| Crystal | Symmetry | Theory | E_f [eV per atom] |
|---|---|---|---|
| Al₂GaO₇P | #8 | PBEsol | -2.59 |